Simulation summary

When a freestanding sheet of CrSBr is calculated with PBEsol, the lattice parameter a is 3.488 Å, the unit cell dimension b is 4.666 Å, the mean NN distance is 2.400 Å and the thickness excluding van der Waals radii is 5.588 Å.